{"compound": "(111) surface of iridium with 25% of its fcc hollows occupied by oxygen in a 2×2 superstructure", "system": "surface Ir atom (bonded to 9 Ir, and to F of the adsorbate; 1.2 Å below the adsorbate-free surface's top heavy atom; one of 3 alike) beside reacted NF3 (split into NO (with O from the slab, with no bond to the surface) and 3 × F (on Ir)), surface coverage 0.98 nm⁻²", "method": "r2SCAN ΔSCF on r2SCAN+rVV10 geometries", "remark": "its lab check passed, but had no case like this; other products may be lower", "core-level Ir 4f7/2 binding energy (from the Fermi level, calibrated to one measured line) [eV]": 60.83, "core-level Ir 4f7/2 binding-energy shift (relative to the substrate's own line) [eV]": 0.02, "initial-state part of the Ir 4f7/2 shift (relative to the substrate's own line) [eV]": 0.03, "final-state (screening) part of the Ir 4f7/2 shift (relative to the substrate's own line) [eV]": -0.01}